cubic indium oxide, Tc incorporated on the In sublattice (TcIn), charge +2, spin 1, on the In site with 6 O at a mean 2.19 Å, about C2 symmetry, nucleus: In with 6 O at 2.15 to 2.34 Å, 3.4 Å from the atom with the most spin, mean of 2 alike by r²SCAN on HSE06 geometries (remark: the isotropic part lacks core polarization) => indium-115 isotropic HFC constant 75.1 MHz, ¹¹⁵In dipolar hyperfine coupling T (A∥ = A_iso + 2T) 1.81 MHz